Calculated properties

Sr3Ta4O12 [Im-3], (110) surface, ending in O (out of 4 O) over SrTa2O2, 4 O and Sr2Ta2O2 by r2SCAN => vacuum work function 3.0 eV
Y10Ge3Sb3 [P-62m], (0001) surface, ending in half a plane of Y over Y3Sb3 by r2SCAN => vacuum work function 2.2 eV
Nb5MoSn2 [P-4m2], (101) surface, ending in 2 Sn over 2 Nb by r2SCAN => vacuum work function 4.5 eV
Zr5Mo [C2/m], (100) surface, ending in Zr over Zr and ZrMo by r2SCAN => vacuum work function 3.2 eV